CsSnH (Ama2), +2.25% shear strain between [010] and [100]
functional: optB86b-vdW
energy relative to the unstrained cell: 0.054 meV/atom
shear stress: 0.023 GPa

In₃AlAs₂Sb₂ (Pmm2), +3% uniaxial strain along [010], other dimensions held
functional: PBEsol
energy relative to the unstrained cell: 7.348 meV/atom
uniaxial stress, positive in tension: 2.565 GPa

Ga₂TeSe (R-3m), +3% shear strain between [11-20] and [1-100]
functional: PET-OMAD-S (machine-learned potential)
energy relative to the unstrained cell: 1.394 meV/atom
shear stress: 0.665 GPa

Ge₃Si₇ (Imm2), +1% uniaxial strain along [010]
functional: PBEsol
energy relative to the unstrained cell: 0.956 meV/atom
uniaxial stress, positive in tension: 1.467 GPa

epsilon-CoSi, -1.5% uniaxial strain along [111]
functional: HISS
energy relative to the unstrained cell: 2.487 meV/atom
uniaxial stress, positive in tension: -5.513 GPa

Ge₅SiN₈ (F-43m), +0.75% biaxial strain in the (111) plane
functional: r2SCAN
energy relative to the unstrained cell: 2.210 meV/atom
mean in-plane stress, positive in tension: 4.834 GPa

2H-ZnS, -1.6% uniaxial strain along [11-20]
functional: PBEsol
energy relative to the unstrained cell: 1.558 meV/atom
uniaxial stress, positive in tension: -1.529 GPa

SnTe (R-3m), -0.75% biaxial strain in the (0001) plane
functional: rVV10
energy relative to the unstrained cell: 0.768 meV/atom
mean in-plane stress, positive in tension: -0.475 GPa

Ge₇Si₃ (R3m), +2.4% biaxial strain in the (11-20) plane
functional: PBEsol
energy relative to the unstrained cell: 13.17 meV/atom
mean in-plane stress, positive in tension: 3.839 GPa

Na₂TlNbO₄ (I-42m), -3% biaxial strain in the (001) plane
functional: r2SCAN+D3(BJ)
energy relative to the unstrained cell: 6.695 meV/atom
mean in-plane stress, positive in tension: -1.992 GPa

Al₃PAs₂ (I-4m2), +0.8% biaxial strain in the (110) plane
functional: PBEsol
energy relative to the unstrained cell: 0.945 meV/atom
mean in-plane stress, positive in tension: 0.882 GPa

AgAlSiS₄ (I-4), +0.5% biaxial strain in the (001) plane
functional: r2SCAN
energy relative to the unstrained cell: 0.129 meV/atom
mean in-plane stress, positive in tension: 0.183 GPa